formula & symmetry & case & theory & remark & result \\
\hline
SrCa2BiN & #123 & substitutional vanadium on the calcium site & r2SCAN+rVV10 with HSE06 band edges & further charges may be stable & (2+/1+) thermodynamic transition level above the valence band edge 0.39 eV; (2+/1+) thermodynamic transition level below the conduction band edge 0.44 eV; (1+/0) thermodynamic transition level below the conduction band edge 0.22 eV \\
Mn4Rh4Pt5 & #87 & - & r2SCAN meta-GGA & - & electric field gradient asymmetry η at the rhodium nucleus 0.34 \\
Rh4Ge3Si & #6 & - & r2SCAN meta-GGA & - & lowest plasmon energy 20.57 eV; width of the hyperbolic region 0.30 eV \\
NbRu2Au & P4/mmm & - & r2SCAN meta-GGA & - & EFG V_zz (Au) -0.31 ×10²¹ V/m²; electric field gradient asymmetry η at the gold nucleus 0.00; Au NQCC (absolute value) 4.06 MHz; highest zero-field quadrupole resonance frequency of the Au nuclei 2.03 MHz \\